Compound  Symmetry  Case  Theory  Remark  Result  experiment
Cu13Sr14As14  P-6, No. 174  treated as non-magnetic  r²SCAN  -  ΔEf -0.96 eV atom⁻¹  -
Y2Ge2Te5  P-3m1, No. 164  -  r2SCAN+D4  -  total magnetic moment per atom 0.00 μB/atom  -
Pt4Ir4W3Ta  Amm2, No. 38  -  r²SCAN  -  modulus of rigidity 149 GPa; elastic modulus (E) 388 GPa  -
ThY6Se8  Cmmm, No. 65  -  r²SCAN  -  total magnetic moment per atom 0.00 μB/atom  -
BaTi15C12O6  C2/m  -  r²SCAN  -  volume per atom 11.7 A^3/atom  -
CaLiPO4  I-4, No. 82  (110) surface plane  r²SCAN  -  surface energy γ 0.77 J m⁻²  -
Be3CoTi4  R-3m, No. 166  (01-12) surface plane  r²SCAN  -  surface energy γ 2.41 J m⁻²  -
ordered GaTe0.5Se0.5  R3m, No. 160  -  r²SCAN  -  modulus of rigidity 14 GPa; elastic modulus (E) 33 GPa  -
Al9Co2La  P6/mmm, No. 191  (10-10) surface plane  r²SCAN  perhaps lowered by a distortion  surface energy γ 0.90 J m⁻²  -
Sb5Se5S2  C2/m  -  r2SCAN+rVV10  -  density ρ 5.47 g/cm3; energy above the lowest-energy combination of other phases 87 meV atom⁻¹; cohesive energy 3.01 eV atom⁻¹; density of states at the Fermi level 0.19 per eV per atom  -
ScB2  I41/amd  -  r²SCAN  -  ΔEf -0.78 eV atom⁻¹  ScB2 (P6/mmm): formation enthalpy -0.915 eV/atom (298 K)
NiCo2Ge3  Cmmm, No. 65  (221) surface plane  r²SCAN  -  electron work function 4.83 eV  -
Sc2SrAsS2  P-3m1, No. 164  -  r²SCAN  -  modulus of rigidity 54 GPa; elastic modulus (E) 132 GPa  -
MoP2  Pnma, No. 62  -  r²SCAN  -  density ρ 5.18 g/cm3; energy above the lowest-energy combination of other phases 171 meV atom⁻¹; cohesive energy 4.52 eV atom⁻¹; density of states at the Fermi level 0.22 per eV per atom  -
CoNdSrSi  P4/nmm, No. 129  -  r2SCAN+rVV10, with faces that a learned potential relaxed and DFT didn't  -  formation energy of a 5 nm nanoparticle from MLIP-relaxed slabs (no DFT relaxation) -0.279 eV atom⁻¹  -
VZnBiCaO6  P2_1, No. 4  -  HSE06  -  computed minimum vertical gap between the valence and conduction bands 3.13 eV  -